Calculated properties

Q: What does rev-vdW-DF2//r2SCAN+rVV10 give for the removal of one surface atom as SiCl(g) on initially bare Si0.5Ge0.5(100), with buckled dimers (p(2×2)), after adsorbing 4.9 Cl per nm² (1.23 nm² cell) (remark: not checked against measurements; an upper bound; one random arrangement of the alloy)?
A: The ΔE_rem (minimum over sites found, any ligands supplied by the surface) is 4.31 eV.

Task: estimate the G₀W₀@r2SCAN + r2SCAN relaxation energies result for Ga-site Nb (NbGa) in gallium monophosphide (GaP) (remark: less sure for a partly filled d or f shell; a charge may not be stable; not converged with the cell's size; not checked against measurements).
Answer: (+2/+1) defect level above the top of the valence band 0.25 eV

Task: estimate the ωB97M-V//ωB97X-D3(BJ) result for the abstraction reaction B(CH3)3 + NH2 → B(CH2)(CH3)2 + NH3 in the gas phase.
Answer: Eckart transmission coefficient for the highest-energy transition state at 100 °C 5.5, Eckart transmission coefficient for the highest-energy transition state at 200 °C 2.8, Eckart transmission coefficient for the highest-energy transition state at 300 °C 2 and Eckart transmission coefficient for the highest-energy transition state at 400 °C 1.7

Task: estimate the r2SCAN+rVV10 result for the reaction Si-O + HF → Si-F + H-O of one molecule with one Si-O bond in amorphous phase of Y2Si2O7 (transition state for attack on a representative 1.64 Å Si–O bond, attacked Si coordinated by 4 O, leaving O by 2 Si at 134° to that bond) (remark: a learned potential made the glass; other bonds change too; leaves out any barrier to the bond's final parting).
Answer: distance between the attacked Si and the leaving O 1.81 Å, Si–F_mol distance at the attacked Si 2.45 Å, distance of the transferred hydrogen atom from the molecule's fluorine atom 1.48 Å and leaving O–transferred H separation 1.03 Å

Q: What does PW6B95-D3(BJ)//ωB97X-D3(BJ) give for Pt(CH3)F(CO)2 + HF → PtF2(CO)2 + CH4 (gas-phase protonolysis) (remark: the same calculation in ωB97M-V missed its lab check on transition metals' reaction enthalpies)?
A: The Δ_rH(298 K) is -4.8 kJ mol⁻¹.

Task: estimate the r2SCAN+rVV10 result for the band of the O-H stretch of weakly hydrogen-bonded OH bonded to Hf and two La (one mode per cell) at the reacting site after the step O-H* + O-HfCl3* → (O)2HfCl2* + HCl (earlier: HfCl4 binds at O-H and loses Cl as HCl) on hydroxylated hexagonal La2O3(0001) surface with 10.0 OH/nm² (computational cell 1.2 nm² in area) (remark: such values missed their lab check in r2SCAN+rVV10; one of several forms of this termination; the product may have lower forms).
Answer: ν̃_harm 3701 cm-1 and harmonic band position after H → D exchange 2694 cm-1

Q: What does HSE06 give for a C–Ga defect pair (CO–GaSi) in alpha-quartz silicon(IV) oxide [No. 154] (lowest-energy configuration for each charge state) (remark: the pair may not be bound; depends on the cell's size; energies and stresses disagree on it; not checked against measurements)?
A: The linear pressure coefficient of ε(-1/-2) − E_VBM is -172 meV/GPa and the shift per unit pressure of the (-1/-2) trap depth measured from the conduction band edge, E_C − E_T is 277 meV/GPa.

Q: What does ωB97M-V/SMD//B3LYP-D4 give for W-O bond breaking by F⁻(aq) in WO3 modeled as a WO2(OH)-OWO2OH cluster (1 further explicit water, etchant at 1 M, pathway in which the metal is attacked first by the new group) (remark: this method missed its lab check; includes the metal's uptake of water; the metal may hold too few waters; with so few waters the separated reactants lie too high, so the etchant seems too reactive; forms with a further bridge, which can be much lower, were left out)?
A: The relative electronic energy of the pre-reactive complex (separated reactants set to zero) is -118.0 kJ mol⁻¹, the electronic energy of TS1 (W–F bond formation and H transfer) relative to the separated reactants is -107.0 kJ mol⁻¹, the E_el(intermediate) − E_el(separated reactants) with the bond intact and a new non-H2O ligand on the metal is -166.6 kJ mol⁻¹, the electronic energy of the second transition state relative to the separated reactants (W-O forms, W-O breaks and H transfer) is -112.1 kJ/mol and the product complex (PC) electronic energy relative to infinitely separated reactants is -121.8 kJ mol⁻¹.

Q: What does HSE06 ΔSCF on r2SCAN+rVV10 geometries give for a surface As atom (bonded to Ga, and to N of the adsorbate; 0.1 Å above the adsorbate-free surface's top heavy atom) beside reacted NF3 (split into FN (on As and Ga) and 2 × F (on Ga)) on GaAs(110) (clean surface) (surface coverage 0.74 nm⁻²) (remark: its lab check passed, but had no case like this; other products may be lower; less sure, as electrons probably drifted into a level that the hole pulls down)?
A: The As 3d5/2 CLS relative to the substrate component is 1.00 eV.

Task: estimate the ωB97M-V//r2SCAN+rVV10 result for the etch reaction ZnCl2(s) + Htfac(g) → ZnCl(tfac)(g) + HCl(g) (tfac = trifluoroacetylacetonate) of ZnCl2 bulk [Pna21] (remark: only r2SCAN+rVV10 has a lab check's verdict).
Answer: overall energy of reaction per atom etched 1.67 eV

Q: What does r2SCAN give for InSb (space group F-43m) doped with 9.0×10²⁰ cm⁻³ Zn occupying 6.25% of the In sublattice (neutral dopants in a periodic supercell, undoped r2SCAN+rVV10 lattice parameters) (remark: not checked against measurements)?
A: The spin–orbit coupling (SOC) contribution to the depth of E_F below the valence band top for the pure host with rigid bands at the same hole density is 0.196 eV.

Q: What does r2SCAN give for an O atom (bonded to 2 In and 1 Zn; 3.80 Å from the defect) at an O vacancy (charge +2; the missing O was bonded to 2 In and 1 Ga; nearest metals Ga at 1.7 Å, In at 2.1 Å, In at 2.3 Å, In at 3.2 Å and Ga at 3.3 Å) in non-crystalline In–Ga–Zn oxide with [In]:[Ga]:[Zn] = 3:1:1 (remark: not checked against measurements; a learned potential made the glass; without the cell's charged background, about 0.2 eV higher per unit of positive charge; with the core hole its sign may differ)?
A: The initial-state ΔBE(O 1s) vs. the O mean in the defect-free film is -0.88 eV and the O 1s binding energy shift in the initial-state approximation, relative to the same atom without the defect is -0.18 eV.

Q: What does r2SCAN+rVV10 give for HCOOH adsorbed on bare TiN(111), ending in Ti (coverage 1.08 per nm², intact) (remark: the slab's magnetism is unchecked; the slab's magnetism is probably much exaggerated; at best metastable, as a reacted form is lower in r2SCAN+rVV10)?
A: The net QTAIM charge of the adsorbate is -1.31 e, the work function change upon adsorption is -0.77 eV and the absolute value of the Hirshfeld magnetic moment on the adsorbate is 0.07 μB.

Q: What does DD-r2SCAN give for an Au–Sn defect pair (AuSi–SnSi) in elemental silicon (Si) (lowest-energy configuration for each charge state) (remark: the spin is unsure)?
A: The (+1/0) defect level above the top of the valence band is 0.31 eV, the linear pressure coefficient of ε(+1/0) − E_VBM is 1 meV/GPa and the shift per unit pressure of the (+1/0) trap depth measured from the conduction band edge, E_C − E_T is -18 meV/GPa.

Task: estimate the PBE0-D3(BJ) on r2SCAN+rVV10 geometries result for the reaction Si-Si + HCl → Si-Cl + H-Si of one molecule with one Si-Si bond in silicon-rich amorphous SiN:H containing 13 at.% hydrogen (modeled as Si52N56H16) (scissile homonuclear Si–Si bond of 2.43 Å, picked for low TS energy, attacked Si bound to 3 N and 1 Si, leaving Si bound to 1 H, 2 N and 1 Si at angles of 106°, 110° and 117° to the bond) (remark: the glass is a bond-switching model; the highest of 2 saddles; the attacked bond doesn't fully break; a higher saddle may lie on the way).
Answer: calculated band gap E_g at Γ for the transition structure 3.62 eV

Task: estimate the r2SCAN result for interstitial F in IrSi [Pnma] (another low site, F next to 1 Si, 1.07 Å from the nearest ideal Si site) (remark: not checked against measurements).
Answer: energy above the r2SCAN most stable configuration, F neighboured by 1 Si and 1 Ir with host Si shifted from its lattice positions, ZPE not included 0.03 eV

Task: estimate the r2SCAN+rVV10//rev-vdW-DF2 result for AlH3(N(CH3)3)(a) → AlH3(a) + N(CH3)3(a) over Rh (111) at a F precoverage of 9.9 per nm² (slab area 1.01 × 10⁻¹⁴ cm² per cell) (remark: the same calculation in rev-vdW-DF2 missed its lab check on clean surfaces' barriers; an adsorbed state may be short-lived; it may split as it lands; the energy of spin polarization is rev-vdW-DF2's; the slab's lower magnetic state isn't used).
Answer: forward activation barrier from the adsorbed reactant 2.55 eV

Task: estimate the HSE06-D3(BJ)//r2SCAN+rVV10 result for the reaction Co* + 2 Cl* + DME(g) → CoCl2(DME)(g) (DME = 1,2-dimethoxyethane) at the added Co atom (originally bonded to 4 Cl) on CoCl2(10-14) with a single extra CoCl2 formula unit (periodic surface cell, 1.49 nm² in area) (remark: not checked against measurements).
Answer: overall energy of reaction per atom etched 0.01 eV

Q: What does HSE06 give for a Ga–Li defect pair (GaMg–LiMg) in magnesium monoxide (MgO) (charge +1, spin 1/2, about Cs symmetry, nucleus: O with 5 Mg at 2.14 to 2.22 Å and 1 Li at 2.31 Å, with the most spin) (remark: HSE06, which gave the structure, may spread the hole too far)?
A: The p-projected spin magnetization within the atom's PAW sphere is 0.551 electrons.

Task: estimate the r2SCAN on HSE06 geometries result for a Be–Ge defect pair (BeAl–GeAl) in aluminium nitride (AlN) (charge +1, spin 1/2, about C1 symmetry, nucleus: N with 4 Al at 1.89 to 1.90 Å, 2.88 Å from the atom with the most spin).
Answer: ¹⁴N nuclear quadrupole coupling constant 0.23 MHz and local spin population from Voronoi analysis 0.049 electrons

Task: estimate the DD-PBE0 on HSE06 geometries result for C on O's site next to Nb on Hf's site in monoclinic HfO2 [P21/c] (charge +2, spin 1/2, on the O site with 3 Hf at a mean 2.08 Å, about C1 symmetry, nucleus: Hf with 7 O at 2.02 to 2.24 Å, 3.1 Å from the atom with the most spin) (remark: hardly checked against measurements for such a metal; the isotropic part lacks core polarization).
Answer: isotropic component of the ¹⁷⁷Hf hyperfine tensor 29.9 MHz and ¹⁷⁷Hf anisotropic hyperfine parameter b (A∥ = a + 2b) 2.12 MHz

Task: estimate the HSE06 result for the nitrogen–vacancy centre (NC–VC) in carbon (C) [No. 227] (spin magnetic moments of 1 and 2 μB in charge states 0 and -1, respectively) (remark: may be a broken-symmetry spin state; such energies were too low in their lab check).
Answer: vertical luminescence energy for conduction-band electron capture, initial defect charge 0 2.59 eV, vertical optical transition energy for electron ionization at q = -1 2.80 eV, classical (Franck-Condon) emission energy for radiative hole capture at charge -1 2.50 eV and vertical optical ionization energy, hole to the valence band, initial charge state 0 2.70 eV

Task: estimate the binary-encounter-Bethe (BEB) theory on G0W0 levels//ωB97X-D3(BJ) result for gaseous SnI2 (name: tin diiodide) (remark: this method missed its lab check).
Answer: maximum total EI cross section 16.3 Å²

Q: What does r2SCAN on HSE06 geometries give for Al on Si's site next to B on C's site in 3C-SiC [F-43m] (3C polytype, charge -1, spin 1/2, about C3v symmetry, nucleus: Si with 3 C at 1.89 to 1.91 Å and 1 B at 1.91 Å, 1.91 Å from the atom with the most spin, mean of 3 alike) (remark: the isotropic part lacks core polarization)?
A: The ²⁹Si Fermi contact term is 19.0 MHz and the A_dip(²⁹Si) (A∥ = A_iso + 2A_dip) is -1.57 MHz.